the reaction MoCp2Cl2* → MoCp2Cl* + Cl* on Mo(110) precovered with 1.7 (Cp) per nm², 1.75 nm² cell | harmonic transition-state theory on rev-vdW-DF2 (remark: this method missed its lab check on clean surfaces' barriers; an adsorbed state may be short-lived; the path may rise further; only an estimate, as no saddle converged; may be too fast, as any rise to the separated fragments isn't counted; further bonds break past the saddle) | log10 of the forward rate constant in s⁻¹ at 200 °C 9.1 | log10 of the forward rate constant in s⁻¹ at 300 °C 9.8 | log10 of the forward rate constant in s⁻¹ at 400 °C 10.2
clean (110)-oriented InP surface, F atom (in F5W; bonded to W; F-W 1.88 Å) of the adsorbed product of the step WF6 → WF5* + F*, adsorption density 0.68 nm⁻² | PBEsol ΔSCF on r2SCAN+rVV10 geometries (remark: not checked against measurements; the product may have lower forms; less sure, as electrons probably drifted into a level that the hole pulls down) | F 1s binding energy shift relative to F bonded to W in gas-phase WF₆ -4.13 eV
clean m-HfO₂(-111), surface O atom (bonded to 2 Hf, and to C of the adsorbate; 0.1 Å above the adsorbate-free surface's top heavy atom) beside intact adsorbed CoCp(CO)2, adsorption density 0.76 nm⁻² | r2SCAN ΔSCF on r2SCAN+rVV10 geometries (remark: its lab check passed, but had no case like this) | O 1s binding energy (referenced to the vacuum level of the adsorbate-free surface, calibrated to one measured line) 536.63 eV | EB(O 1s) − EB(substrate O 1s) 1.15 eV | O 1s BE shift from the substrate line (initial-state part only) 0.72 eV | relaxation contribution to the O 1s chemical shift with respect to the substrate peak 0.43 eV
low quartz (silicon dioxide), N(O)–Liᵢ pair, charge -1, spin 1/2, about C1 symmetry, nucleus: Li with 3 O at 1.85 to 2.10 Å, 1 N at 1.89 Å and 1 Si at 2.51 Å, part of the defect, 2.7 Å from the atom with the most spin | HSE (remark: this charge is never the stable one) | isotropic hyperfine constant a(⁷Li) 1.80 MHz | dipolar HFCC A_dip of ⁷Li (A∥ = A_iso + 2A_dip) 0.83 MHz | CQ(⁷Li) 0.27 MHz | EFG asymmetry parameter η 0.48 | ∫(ρ↑ − ρ↓) dV over the atom's Voronoi cell 0.004 electrons
amorphous Ga-Zn mixed oxide with a molar Ga-to-Zn ratio of 1:5, Zn atom (bonded to 3 O and 1 H; to 5 O without the defect; 1.68 Å from the defect) at an O vacancy holding two H (charge 0; as two H on metals; the missing O was bonded to 1 Ga and 3 Zn; nearest metals Ga at 1.6 Å, Zn at 2.1 Å, Zn at 2.2 Å, Zn at 3.0 Å and Zn at 3.5 Å) | HSE06 on r2SCAN geometries (remark: such values missed their lab check; a learned potential made the glass; includes a lasting rearrangement of the glass) | nuclear quadrupole coupling constant C_Q of ⁶⁷Zn -24.2 MHz
the aqueous cleavage of the W-N bond of WO2(OH)-NHWO2OH (a cluster model of the oxidised surface of a nitride of W) by H3PO4, 3 further explicit waters, etchant at 1 mol/L, a path on which the metal first binds the new group | PBE0-D3(BJ)/SMD//B3LYP-D4 (remark: this method missed its lab check; the change with temperature is unreliable; the vibrations don't confirm a saddle; the metal has fewer neighbors than in many solids, so may react far more easily than its film; the metal may hold too few waters; ωB97M-V's barriers on metals are below measured ones; forms with a further bridge, which can be much lower, were left out) | lg(k/s⁻¹) per bond from Eyring theory at 80 °C and c(etchant) = 1 mol/L 8.5 | lg(k/s⁻¹) per bond from Eyring theory at 160 °C and c(etchant) = 1 mol/L 9.5
diamond (carbon), point defect Pt(C), charge -2, spin 1, about C3v symmetry, nucleus: Pt with 7 C at 1.89 to 2.52 Å, part of the defect and with the most spin | DD-PBE0 on HSE06 geometries (remark: transition-metal guests' couplings missed their lab check; the ground state is unsure; the orbital term is left out, and may be large) | anisotropic ¹⁹⁵Pt hyperfine coupling constant b (A∥ = a + 2b) -226 MHz
Rh interstitial in a-GeSe, q = +1, average of the lowest-energy sites of the cells | r²SCAN (remark: a learned potential made the glass) | QB(Rh) -0.17 e | total spin moment M_tot 0.0 μB
HfO₂ (polar orthorhombic, No. 29) doped with Sr and W on 3.12% and 3.12% of the cation sites respectively, unstressed, disorder represented by a single Hf₃₀SrWO₆₄ quasirandom cell | r2SCAN+rVV10 (remark: not checked against measurements) | a 5.245 angstrom | unit-cell edge b 5.033 angstrom | c lattice parameter 5.060 angstrom
gas-phase ion-pair formation e⁻ + Cu(NMe2)2 → Cu(NMe2)⁻ + NMe2⁺ (rearranged) + e⁻ | ωB97M-V//ωB97X-D3(BJ) (remark: not checked against measurements) | minimum energy thermochemically required for the reaction at 0 K 7.41 eV
beta-gallium(III) oxide, Li(Ga)–Sn(Ga) pair, charge +1, spin 1, on the Ga site with 4 O at a mean 1.84 Å and the Ga site with 6 O at a mean 2.00 Å, about Cs symmetry, nucleus: Ga with 4 O at 1.81 to 1.89 Å, 1.89 Å from the atom with the most spin, mean of 2 alike | DD-PBE0 on HSE06 geometries (remark: the isotropic part lacks core polarization) | ⁶⁹Ga isotropic hyperfine coupling -40.2 MHz | axial hyperfine coupling constant b of ⁶⁹Ga (with A∥ = a + 2b) 0.63 MHz
t-ZrO₂ (101) slab in vacuum (P42/nmc, 6 cation layers), Miller indices based on a 3.6 × 3.6 × 5.2 Å unit cell, unpassivated, 1 Mg_Zr + 1 V_O per 45 Å² cell, Mg in the surface cation layer | r2SCAN+rVV10 (remark: not checked against measurements) | dopant-induced mean bond-vector change of cation layer 1 (layers counted from the face near the dopants) 0.54 angstrom | dopant-induced mean bond-vector change of cation layer 2 (layers counted from the face near the dopants) 0.23 angstrom | dopant-induced mean bond-vector change of cation layer 3 (layers counted from the face near the dopants) 0.06 angstrom | dopant-induced mean bond-vector change of cation layer 4 (layers counted from the face near the dopants) 0.01 angstrom | dopant-induced mean bond-vector change of cation layer 5 (layers counted from the face near the dopants) 0.01 angstrom | dopant-induced mean bond-vector change of cation layer 6 (layers counted from the face near the dopants) 0.01 angstrom